compound & system & functional & H-O Mayer bond order (longer reacting bond in the second reactant) \\
\hline
the gas-phase reaction Si(CH3)3(N(CH3)2) + HOSiH2OSiH2OH → Si(CH3)3(OSiH2OSiH2OH) + HN(CH3)2 & second reactant: a molecular model of a pair of neighbouring silanols; surface modeled: silica & ωB97X-D3(BJ) & 0.93 \\